Calculated properties

We ran r²SCAN on tetragonal CdGa₃Ba in I4mm, no. 107 and found that its calculated density is 6.339 g/cc, its ⟨dNN⟩ is 2.865 Å, its lattice parameter a is 4.606 Å, its lattice parameter c is 11.33 Å and its mean bond length between the Cd site and its 5 nearest neighbours is 2.767 Å. When monoclinic NiSi in C2/m, no. 12 is calculated with PBEsol, the calculated density is 5.821 g/cc, the ⟨dNN⟩ is 2.272 Å, the lattice parameter a is 6.170 Å, the cell length b is 3.941 Å, the lattice parameter c is 4.456 Å and the conventional unit-cell parameter β is 114.0 degrees. As measured, NiSi (Pnma) has a density of 5.93 g/cm³.